Calculated properties

bare Si(100), with buckled dimers (p(2×2)), surface Si atom (bonded to 3 Si, and to O of the adsorbate; 0.5 Å below the adsorbate-free surface's top heavy atom) beside intact adsorbed H2O2, coverage 0.85 per nm² by r²SCAN+rVV10 (remark: at best metastable, as a reacted form is lower) => shortest Si–Si bond 2.35 Å, largest bond length d(Si–Si) 2.39 Å, Si–O bond length to the adsorbate 1.92 Å